At the DFT (r2SCAN) level, BaP3 (C2/m) shows a theoretical direct band gap of 0.97 eV.